First-principles data

[PET-OMat-S (machine-learned potential)] Zr5Al2Si3 [R-3m, rhombohedral]: lowest ω_opt(Γ) (< 0 if imaginary) = 58.48 cm^-1